Q: What does r2SCAN give for a (110)-oriented surface of CuTaZn₂ (P4/mmm, No. 123) (5.9 Å film)?
A: The E_vac − EF is 4.32 eV.